Calculated properties

Task: estimate the TASK result for oxygen vacancy (V_O) close to the interface between amorphous ZrO2 and amorphous Al2O3 (2.0 Å into the amorphous ZrO2 from interface 1, at a site bonded to 3 Zr) (remark: one site in one model; the glass itself may hold the carrier; not converged with the cell's size; the same calculation in HSE06 missed its lab check).
Answer: (0/-1) charge transition level above the VBM of amorphous ZrO2 3.96 eV and (-1/-2) charge transition level above the VBM of amorphous ZrO2 4.57 eV

Task: estimate the DFT-r2SCAN result for oxygen vacancy (V_O) close to the interface between amorphous ZrO2 and amorphous SiO2 (4.1 Å into the amorphous SiO2 from interface 2, at a site bonded to 2 Si) (remark: one site in one model; a metastable level in HSE06; the same calculation in HSE06 missed its lab check).
Answer: (+1/0) charge transition level above the VBM of amorphous ZrO2 0.64 eV